Simulation summary

compound	space group	system	method	vacuum work function [eV]
Al1 As3 Ga5 N3(101̄0) slab	P31m	16.0 Å thick film	r²SCAN+SOC	4.35